First-principles data

crystal; symmetry; functional; calculated band gap [eV]
monoclinic NaSe2F2; C2/m, #12; DFT-HSE06; 0.00
monoclinic Ga3Al2As4Sb; Cm, #8; r²SCAN+D3(BJ); 1.21